r2SCAN+rVV10 run on LiTaI₆ (R3̄, #148), (112̄0)-oriented surface finished: surface energy per unit area = 0.21 J/m^2